Sn3Ni2Li (P-6m2) was studied in r²SCAN, where its volumetric mass density equals 7.18 g/cm^3, its atomization energy per atom equals 3.66 eV/atom and its density of states at the Fermi level equals 0.357 per eV per atom. Within r²SCAN, RuLu (Pm-3m) is found to have a volumetric mass density of 12.61 g/cm^3, an energy relative to competing phases of -3 meV/atom, an atomization energy per atom of 5.76 eV/atom and a density of states at the Fermi level of 0.79 per eV per atom. Within r²SCAN, OsS2 (osmium(IV) sulfide) (Pnnm) is found to have a volumetric mass density of 9.06 g/cm^3, an energy relative to competing phases of 27 meV/atom and an atomization energy per atom of 5.15 eV/atom. In experiments on OsS2 (Pa-3), the cohesive energy is 5.19 eV per atom. In experiments on OsS2 (cubic, Pa-3), the density is 9.47 g/cm³. Bi2Th (P4/nmm) was studied in r²SCAN+rVV10, where its volumetric mass density equals 11.34 g/cm^3, its energy relative to competing phases equals -56 meV/atom, its atomization energy per atom equals 4.53 eV/atom and its density of states at the Fermi level equals 0.35 per eV per atom.